Crystal & Symmetry & Method & Incompressibility [GPa] & experiment \\
\hline
boron thiophosphate & I-4, No. 82 & PET-OMAD-S (machine-learned potential) & 43 & - \\
ZrSc$_{2}$B$_{6}$ & R-3m, No. 166 & PET-OMAD-S (machine-learned potential) & 194 & - \\
Tc & Fm-3m & PET-OMAD-S (machine-learned potential) & 266 & Tc (hcp, P63/mmc): bulk modulus 281 GPa (polycrystal, 298 K) \\
Ga$_{2}$AlPSb$_{2}$ & I-4m2, No. 119 & PET-OMat-S (machine-learned potential) & 52 & - \\